First-principles data

monoclinic TaVSb$_{4}$ (No. 8); DFT (r2SCAN); free-carrier plasma frequency 1.25 eV; Fermi-surface rms average of v$_{F}$ 2.93 ×10⁵ m/s; resistivity–mean free path product (ρλ) 96.3 ×10⁻¹⁶ Ω m²; minimum unscreened plasma frequency 0.99 eV; maximum plasma frequency 1.44 eV; resistivity–mean free path product along the best axis 78.2 ×10⁻¹⁶ Ω m²
tetragonal BaPdSnGe$_{2}$ (No. 107); DFT (r2SCAN); free-carrier plasma frequency 5.13 eV; Fermi-surface rms average of v$_{F}$ 8.37 ×10⁵ m/s; resistivity–mean free path product (ρλ) 16.4 ×10⁻¹⁶ Ω m²; minimum unscreened plasma frequency 4.09 eV; maximum plasma frequency 5.58 eV; resistivity–mean free path product along the best axis 14.5 ×10⁻¹⁶ Ω m²
orthorhombic Ti$_{2}$CrSi$_{6}$ (No. 21); DFT (r2SCAN); free-carrier plasma frequency 3.32 eV; Fermi-surface rms average of v$_{F}$ 4.04 ×10⁵ m/s; resistivity–mean free path product (ρλ) 20.5 ×10⁻¹⁶ Ω m²; minimum unscreened plasma frequency 3.14 eV; maximum plasma frequency 3.42 eV; resistivity–mean free path product along the best axis 17.4 ×10⁻¹⁶ Ω m²
cubic CrMnFeSb (No. 216); DFT (r2SCAN); free-carrier plasma frequency 1.89 eV; Fermi-surface rms average of v$_{F}$ 2.60 ×10⁵ m/s; resistivity–mean free path product (ρλ) 40.5 ×10⁻¹⁶ Ω m²; degree of spin polarization of the current 100 %
orthorhombic CeNiSnH (No. 62); DFT (r2SCAN); free-carrier plasma frequency 1.80 eV; Fermi-surface rms average of v$_{F}$ 2.02 ×10⁵ m/s; resistivity–mean free path product (ρλ) 34.4 ×10⁻¹⁶ Ω m²; minimum unscreened plasma frequency 1.55 eV; maximum plasma frequency 2.09 eV; resistivity–mean free path product along the best axis 27.6 ×10⁻¹⁶ Ω m²
tetragonal Cu$_{4}$PdS$_{4}$ (No. 121); DFT (r2SCAN); free-carrier plasma frequency 2.85 eV; Fermi-surface rms average of v$_{F}$ 2.92 ×10⁵ m/s; resistivity–mean free path product (ρλ) 19.2 ×10⁻¹⁶ Ω m²; minimum unscreened plasma frequency 2.23 eV; maximum plasma frequency 3.11 eV; resistivity–mean free path product along the best axis 15.7 ×10⁻¹⁶ Ω m²
YCuGa (Pnma); DFT (r2SCAN); free-carrier plasma frequency 3.66 eV; Fermi-surface rms average of v$_{F}$ 4.42 ×10⁵ m/s; resistivity–mean free path product (ρλ) 17.4 ×10⁻¹⁶ Ω m²; minimum unscreened plasma frequency 3.35 eV; maximum plasma frequency 4.20 eV; resistivity–mean free path product along the best axis 13.6 ×10⁻¹⁶ Ω m²
tetragonal Ca$_{2}$Pd$_{5}$Zn$_{2}$Ga (No. 127); DFT (r2SCAN); free-carrier plasma frequency 4.31 eV; Fermi-surface rms average of v$_{F}$ 6.47 ×10⁵ m/s; resistivity–mean free path product (ρλ) 18.1 ×10⁻¹⁶ Ω m²; minimum unscreened plasma frequency 3.63 eV; maximum plasma frequency 5.43 eV; resistivity–mean free path product along the best axis 12.5 ×10⁻¹⁶ Ω m²
Er₂MnC₄ (#2); DFT (r2SCAN); free-carrier plasma frequency 2.13 eV; Fermi-surface rms average of v$_{F}$ 2.93 ×10⁵ m/s; resistivity–mean free path product (ρλ) 33.8 ×10⁻¹⁶ Ω m²; minimum unscreened plasma frequency 1.78 eV; maximum plasma frequency 2.53 eV; resistivity–mean free path product along the best axis 25.9 ×10⁻¹⁶ Ω m²
monoclinic KMn$_{5}$Se$_{8}$ (No. 12); DFT (r2SCAN); free-carrier plasma frequency 1.63 eV; Fermi-surface rms average of v$_{F}$ 2.28 ×10⁵ m/s; resistivity–mean free path product (ρλ) 47.6 ×10⁻¹⁶ Ω m²; minimum unscreened plasma frequency 1.30 eV; maximum plasma frequency 1.98 eV; resistivity–mean free path product along the best axis 37.4 ×10⁻¹⁶ Ω m²
Nb5Ga3 (I4/mcm); DFT (r2SCAN); free-carrier plasma frequency 2.71 eV; Fermi-surface rms average of v$_{F}$ 3.04 ×10⁵ m/s; resistivity–mean free path product (ρλ) 22.7 ×10⁻¹⁶ Ω m²; minimum unscreened plasma frequency 2.00 eV; maximum plasma frequency 3.75 eV; resistivity–mean free path product along the best axis 13.8 ×10⁻¹⁶ Ω m²
LaZnIn3 (I4mm); DFT (r2SCAN); free-carrier plasma frequency 3.41 eV; Fermi-surface rms average of v$_{F}$ 7.37 ×10⁵ m/s; resistivity–mean free path product (ρλ) 33.1 ×10⁻¹⁶ Ω m²; minimum unscreened plasma frequency 2.20 eV; maximum plasma frequency 3.87 eV; resistivity–mean free path product along the best axis 26.8 ×10⁻¹⁶ Ω m²
orthorhombic Sr$_{2}$MnReN$_{4}$ (No. 59); DFT (r2SCAN); free-carrier plasma frequency 1.00 eV; Fermi-surface rms average of v$_{F}$ 1.59 ×10⁵ m/s; resistivity–mean free path product (ρλ) 85.8 ×10⁻¹⁶ Ω m²; minimum unscreened plasma frequency 0.59 eV; maximum plasma frequency 1.41 eV; resistivity–mean free path product along the best axis 47.3 ×10⁻¹⁶ Ω m²
hexagonal Sc$_{3}$Pd$_{2}$Al$_{3}$Si (No. 189); DFT (r2SCAN); free-carrier plasma frequency 3.15 eV; Fermi-surface rms average of v$_{F}$ 4.61 ×10⁵ m/s; resistivity–mean free path product (ρλ) 24.1 ×10⁻¹⁶ Ω m²; minimum unscreened plasma frequency 2.61 eV; maximum plasma frequency 4.03 eV; resistivity–mean free path product along the best axis 16.3 ×10⁻¹⁶ Ω m²
YAu2ZnGa2 (P-3m1); DFT (r2SCAN); free-carrier plasma frequency 5.81 eV; Fermi-surface rms average of v$_{F}$ 7.56 ×10⁵ m/s; resistivity–mean free path product (ρλ) 11.5 ×10⁻¹⁶ Ω m²; minimum unscreened plasma frequency 4.88 eV; maximum plasma frequency 6.23 eV; resistivity–mean free path product along the best axis 10.2 ×10⁻¹⁶ Ω m²
orthorhombic YNi$_{5}$Sb$_{3}$ (No. 63); DFT (r2SCAN); free-carrier plasma frequency 3.29 eV; Fermi-surface rms average of v$_{F}$ 3.49 ×10⁵ m/s; resistivity–mean free path product (ρλ) 17.3 ×10⁻¹⁶ Ω m²; minimum unscreened plasma frequency 2.22 eV; maximum plasma frequency 4.15 eV; resistivity–mean free path product along the best axis 10.7 ×10⁻¹⁶ Ω m²
tetragonal VRhPt$_{6}$ (No. 123); DFT (r2SCAN); free-carrier plasma frequency 4.16 eV; Fermi-surface rms average of v$_{F}$ 2.74 ×10⁵ m/s; resistivity–mean free path product (ρλ) 8.80 ×10⁻¹⁶ Ω m²; minimum unscreened plasma frequency 3.29 eV; maximum plasma frequency 4.53 eV; resistivity–mean free path product along the best axis 7.66 ×10⁻¹⁶ Ω m²
monoclinic Bi$_{2}$PtIrO$_{8}$ (No. 10); DFT (r2SCAN); free-carrier plasma frequency 2.65 eV; Fermi-surface rms average of v$_{F}$ 4.72 ×10⁵ m/s; resistivity–mean free path product (ρλ) 34.7 ×10⁻¹⁶ Ω m²; minimum unscreened plasma frequency 0.85 eV; maximum plasma frequency 4.03 eV; resistivity–mean free path product along the best axis 15.8 ×10⁻¹⁶ Ω m²
monoclinic CuFeS$_{4}$ (No. 10); DFT (r2SCAN); free-carrier plasma frequency 2.41 eV; Fermi-surface rms average of v$_{F}$ 2.97 ×10⁵ m/s; resistivity–mean free path product (ρλ) 27.9 ×10⁻¹⁶ Ω m²; minimum unscreened plasma frequency 2.16 eV; maximum plasma frequency 2.63 eV; resistivity–mean free path product along the best axis 24.7 ×10⁻¹⁶ Ω m²
tetragonal SrSn$_{3}$ (No. 99); DFT (r2SCAN); free-carrier plasma frequency 3.20 eV; Fermi-surface rms average of v$_{F}$ 6.33 ×10⁵ m/s; resistivity–mean free path product (ρλ) 34.5 ×10⁻¹⁶ Ω m²; minimum unscreened plasma frequency 2.19 eV; maximum plasma frequency 3.61 eV; resistivity–mean free path product along the best axis 27.8 ×10⁻¹⁶ Ω m²
orthorhombic CaW$_{2}$B$_{6}$ (No. 71); DFT (r2SCAN); free-carrier plasma frequency 4.60 eV; Fermi-surface rms average of v$_{F}$ 5.41 ×10⁵ m/s; resistivity–mean free path product (ρλ) 13.4 ×10⁻¹⁶ Ω m²; minimum unscreened plasma frequency 4.11 eV; maximum plasma frequency 5.15 eV; resistivity–mean free path product along the best axis 10.6 ×10⁻¹⁶ Ω m²
tetragonal Mg$_{2}$TaPd$_{9}$ (No. 123); DFT (r2SCAN); free-carrier plasma frequency 3.98 eV; Fermi-surface rms average of v$_{F}$ 3.93 ×10⁵ m/s; resistivity–mean free path product (ρλ) 14.4 ×10⁻¹⁶ Ω m²; minimum unscreened plasma frequency 2.86 eV; maximum plasma frequency 4.43 eV; resistivity–mean free path product along the best axis 12.4 ×10⁻¹⁶ Ω m²
orthorhombic Ta$_{3}$CoB$_{7}$ (No. 63); DFT (r2SCAN); free-carrier plasma frequency 3.53 eV; Fermi-surface rms average of v$_{F}$ 3.52 ×10⁵ m/s; resistivity–mean free path product (ρλ) 15.2 ×10⁻¹⁶ Ω m²; minimum unscreened plasma frequency 3.38 eV; maximum plasma frequency 3.72 eV; resistivity–mean free path product along the best axis 13.6 ×10⁻¹⁶ Ω m²
Ba3Ca2Mg7 (R-3m); DFT (r2SCAN); free-carrier plasma frequency 2.59 eV; Fermi-surface rms average of v$_{F}$ 3.03 ×10⁵ m/s; resistivity–mean free path product (ρλ) 24.7 ×10⁻¹⁶ Ω m²; minimum unscreened plasma frequency 2.37 eV; maximum plasma frequency 2.69 eV; resistivity–mean free path product along the best axis 22.7 ×10⁻¹⁶ Ω m²